DFT results

When tetragonal PrCoSi (P4/nmm, No. 129) is calculated with r2SCAN (remark: 4f moments left out), the net magnetization is 0.00 μB/atom.